{"compound": "orthorhombic PbO", "space_group": "Pmn2_1", "method": "DFT-PBEsol", "calculated E_g [eV]": 1.6, "experiment": "PbO (phase not stated): band gap 2.8 eV"}
{"compound": "AgBiO2", "space_group": "P4mm", "system": "at 3 GPa", "method": "DFT-PBEsol", "remark": "doubtful", "unit-cell edge length c [Å]": 3.516}
{"compound": "trigonal Cd4Zn2SSe5", "space_group": "P3m1", "system": "-1% (0001) biaxial strain", "method": "DFT (r2SCAN)", "m_h* (harmonic average over directions) [m_0]": 0.353, "strain energy [meV per atom]": 1.881, "mean in-plane stress (negative in compression) [GPa]": -0.998}
{"compound": "Sn3Si2Ge5", "space_group": "R3m", "method": "GFN1-xTB (tight binding)", "B_0 [GPa]": 63}
{"compound": "monoclinic PdP2", "space_group": "C2/c", "system": "(001)-plane biaxial strain: +1.5%, cell clamped out of plane", "method": "PET-OMat-S (machine-learned potential)", "remark": "without LO-TO splitting", "highest Γ-point phonon frequency [1/cm]": 425}
{"compound": "orthorhombic TiW2", "space_group": "Cmmm", "system": "+0.75% (001) biaxial strain", "method": "revPBE", "average volume per atom [Å³ per atom]": 16}
{"compound": "monoclinic Y4PO4Cl", "space_group": "P2/m", "method": "DFT-PBE", "calculated E_g [eV]": 1.3}
{"compound": "InSbAlAs3", "space_group": "Imm2", "system": "on the lattice of InGaAlAs3", "method": "DFT-PBE", "N(E) within ~0.2 eV of E_F [states/eV per atom]": 0.343}
{"compound": "rhombohedral ordered MnS0.5Se0.5", "space_group": "R-3m", "method": "DFT-PBE", "net magnetic moment μ [μ_B/atom]": 0.0}
{"compound": "trigonal In2GaP3", "space_group": "P3m1", "method": "DFT-PBEsol", "G_VRH [GPa]": 36.61, "polycrystalline Young's modulus (Hill) [GPa]": 93.65, "elastic stiffness c11 [GPa]": 124.0, "elastic stiffness c12 [GPa]": 44.86, "elastic stiffness c13 [GPa]": 39.32}
{"compound": "trigonal Pb8C7Ge", "space_group": "P3m1", "method": "DFT (r2SCAN)", "remark": "doubtful: it includes the strain energy of another functional's geometry", "formation enthalpy [eV per atom]": 1.3}
{"compound": "tetragonal Ti2CrAg2", "space_group": "I4/mmm", "system": "under an applied pressure of 7.5 GPa", "method": "DFT-PBEsol", "average volume per atom [Å³ per atom]": 15}
{"compound": "orthorhombic In2GaAl4As7", "space_group": "Imm2", "method": "DFT-PBE", "conduction-band effective mass [m_0]": 0.05}
{"compound": "triclinic ordered MgSn0.25Ge0.25Si0.5O3", "space_group": "P1", "system": "+2% (100) biaxial strain", "method": "DFT (LDA)", "conduction-band effective mass [m_0]": 0.47}
{"compound": "trigonal Ta3Nb2VN6", "space_group": "P3", "system": "+1.2% (0001) biaxial strain", "method": "MACE-MPA-0 (machine-learned potential)", "strain energy [meV per atom]": 4.472, "mean in-plane stress (negative in compression) [GPa]": 5.316}
{"compound": "tetragonal ordered Hf0.5Zr0.5GeO4", "space_group": "P-4m2", "method": "HSEsol", "calculated E_g [eV]": 4.7}
{"compound": "orthorhombic ordered CuIn0.5Al1.5", "space_group": "Fmm2", "system": "+2.25% [001]/[010] shear strain", "method": "PET-OMat-S (machine-learned potential)", "strain energy [meV per atom]": 0.513, "shearing stress [GPa]": 0.481}
{"compound": "La2NiSiTe6", "space_group": "P4/mmm", "method": "WC", "formation enthalpy [eV per atom]": -0.5}
{"compound": "rock-salt TmAs", "space_group": "Fm-3m", "method": "DFT-PBEsol", "density ρ [g/cm3]": 8.695, "mean nearest-neighbour distance [Å]": 2.856, "a [Å]": 5.711, "⟨d⟩ from the As site to its 6 NNs [Å]": 2.856, "experiment": "a = 5.711 Å (NaCl type)"}
{"compound": "InGaS2", "system": "sheet, on the lattice of InGaSe2", "method": "TPSS", "calculated E_g [eV]": 1.2}
{"compound": "tetragonal NbZrSi2O8", "space_group": "P-4m2", "method": "DFT-PBEsol", "formation enthalpy [eV per atom]": -2.5}
{"compound": "rhombohedral ordered Cs0.75Rb0.25Cl0.25I0.75", "space_group": "R-3m", "method": "DFT-PBE", "remark": "doubtful: it includes the strain energy of another functional's geometry", "formation enthalpy [eV per atom]": -1.6}
{"compound": "rhombohedral Cs4InNbBr12", "space_group": "R-3m", "system": "+1.6% uniaxial strain parallel to [11-20]", "method": "DFT-PBE", "strain energy [meV per atom]": 0.206, "σ_uniaxial (tensile > 0) [GPa]": 0.124}
{"compound": "rhombohedral TiHfCN", "space_group": "R3m", "system": "+3% uniaxial strain parallel to [0001]", "method": "DFT (r2SCAN)", "average volume per atom [Å³ per atom]": 11}